Computed values

Task: estimate the r2SCAN and r2SCAN+rVV10 result for tetragonal Hg2SnSe4 (I-4).
Answer: electronic part of the relative permittivity (ε_el) 9.52, lattice contribution to the static dielectric constant 7.66, refractive index (RI) 3.09, n_max − n_min 0.064, below-gap reflectance 0.261 and electronic polarizability 34.8 Å³ per formula unit

Q: What does DFT (r2SCAN) give for hexagonal TiV4S8 (P63/mmc)?
A: The distance between the nearest vanadium and sulfur atoms is 2.32 angstrom and the distance between the nearest titanium and sulfur atoms is 2.43 angstrom.

Task: estimate the r2SCAN+rVV10 and r2SCAN result for tetragonal MgHg2Cd2Te5 (I-4m2).
Answer: average electronic dielectric constant 8.81

Task: estimate the r2SCAN + SOC result for conduction-band electrons in monoclinic Ca3Al2P4 (C2/c).
Answer: peak thermoelectric power factor per relaxation time at 300 K 13 ×10¹⁰ W/(m K² s), peak thermoelectric power factor per relaxation time at 600 K 29 ×10¹⁰ W/(m K² s) and peak thermoelectric power factor per relaxation time at 900 K 41 ×10¹⁰ W/(m K² s)

Task: estimate the DFT (r2SCAN) result for rhombohedral SrGa2As2O7 (R32).
Answer: average phonon frequency of the Sr atoms 119 1/cm, average phonon frequency of the Ga atoms 255 1/cm, average phonon frequency of the As atoms 236 1/cm and average phonon frequency of the O atoms 439 1/cm

Q: What does r2SCAN + SOC give for α-AuSe (C2/m) (remark: The undoped crystal's own electrons and holes change the coefficient by 10 μV/K or more up to 10²¹ per cm³ at 300 K, up to 10²¹ at 600 K and up to 10²¹ at 900 K, and the second set's often at heavier doping and lower temperature too. Those values, of which some even have their sign reversed, hang on the overlap, and on giving electrons and holes the same relaxation time. r2SCAN can close a real gap. HSE06 gives these bands no gap)?
A: The intrinsic σ/τ at 300 K is 62 ×10¹⁸ per Ω m s, the intrinsic σ/τ at 600 K is 63 ×10¹⁸ per Ω m s and the intrinsic σ/τ at 900 K is 66 ×10¹⁸ per Ω m s.

Task: estimate the r2SCAN+U and HSE06 result for orthorhombic GdCrO3 (Pnma).
Answer: electronic part of the relative permittivity (ε_el) 4.75, lattice contribution to the static dielectric constant 12.2, refractive index (RI) 2.18, n_max − n_min 0.028, below-gap reflectance 0.138 and electronic polarizability 7.42 Å³ per formula unit

Q: What does r2SCAN + SOC give for holes in SrBiGaO4 (Cmcm)?
A: The Seebeck coefficient (1e+18 cm⁻³ doping, 300 K) is 643 μV K⁻¹, the Seebeck coefficient (1e+19 cm⁻³ doping, 300 K) is 446 μV K⁻¹, the Seebeck coefficient (1e+20 cm⁻³ doping, 300 K) is 256 μV K⁻¹ and the Seebeck coefficient (1e+21 cm⁻³ doping, 300 K) is 106 μV K⁻¹.

Task: estimate the DFT (r2SCAN) result for monoclinic Na3P3O6N3H3·H2O (C2).
Answer: elastic stiffness C44 22.1 GPa, elastic stiffness C55 18.9 GPa, elastic stiffness C66 18.7 GPa, elastic stiffness C15 -3.0 GPa, elastic stiffness C25 3.5 GPa and elastic stiffness C35 4.8 GPa

Task: estimate the HSE06 + SOC result for holes in K3MoO3(PO4) (C2/m) (remark: The holes are so heavy that they may hop rather than move in bands, which the calculation assumes).
Answer: Seebeck coefficient (1e+18 cm⁻³ doping, 600 K) 758 μV K⁻¹, Seebeck coefficient (1e+19 cm⁻³ doping, 600 K) 560 μV K⁻¹, Seebeck coefficient (1e+20 cm⁻³ doping, 600 K) 361 μV K⁻¹ and Seebeck coefficient (1e+21 cm⁻³ doping, 600 K) 154 μV K⁻¹

Q: What does DFT (r2SCAN) give for monoclinic Tb4N2Se3 (C2/m)?
A: The electronic part of the relative permittivity (ε_el) is 6.49, the lattice contribution to the static dielectric constant is 8.82, the refractive index (RI) is 2.55, the n_max − n_min is 0.120, the below-gap reflectance is 0.190 and the electronic polarizability is 32.2 Å³ per formula unit.

Task: estimate the r2SCAN + SOC result for mobile holes (h⁺) in orthorhombic K2NaGaP2 (Ibam).
Answer: Seebeck coefficient (1e+18 cm⁻³ doping, 600 K) 767 μV K⁻¹, Seebeck coefficient (1e+19 cm⁻³ doping, 600 K) 569 μV K⁻¹, Seebeck coefficient (1e+20 cm⁻³ doping, 600 K) 371 μV K⁻¹ and Seebeck coefficient (1e+21 cm⁻³ doping, 600 K) 177 μV K⁻¹